BaCu$_2$Al [R$\bar{3}$m], +0.75% uniaxial strain along [0001]
functional: PET-MAD-S 1.6 (machine-learned potential)
lowest optical phonon at the zone centre (negative if imaginary): 51.59 cm⁻¹

CaLaSe$_2$ [R$\bar{3}$m]
functional: LDA
density of states within about 0.2 eV of the Fermi level: 0.453 states/eV per atom
mean Fermi velocity: 5.072 10⁵ m/s